Simulation summary

## defect chalcopyrite zinc thiogallate
derived from HSE06, and from the study of self-trapping (r2SCAN, with the carrier's self-interaction removed), with any spin-orbit correction results
theoretical band gap, with any spin-orbit shift, less the depth of the self-trapped hole's level: 2.81 eV

## Tl2TiO3 (Pnma)
derived from HSE06, and from the study of self-trapping (r2SCAN, with the carrier's self-interaction removed), with any spin-orbit correction results
theoretical band gap, with any spin-orbit shift, less the depth of the self-trapped hole's level: 1.92 eV